First-principles data

| formula | space group | theory | absolute value of eQV_zz/h at the zinc nucleus [MHz] | highest Zn NQR frequency [MHz] | Vzz(Se) [×10²¹ V/m²] | ηQ(Se) | Vzz(O) [×10²¹ V/m²] | ηQ(O) |
|---|---|---|---|---|---|---|---|---|
| Rb₂Zn(SeO₃)₂ | R-3m | r²SCAN | 0.681 | 0.204 | -34.8 | 0.00 | 13.5 | 0.18 |